Simulation summary

According to MACE-MPA-0 (machine-learned potential), CdZnSn2As4 (I-4) (at 3 GPa) has a frequency of the lowest Γ-point optical mode (negative values denote imaginary frequencies) of 40.32 cm^-1.

At the SevenNet-l3i5 (machine-learned potential) level, calcium cadmium mercury fluoride (CaCdHgF6) (Imm2) shows a frequency of the lowest Γ-point optical mode (negative values denote imaginary frequencies) of 76.77 cm^-1.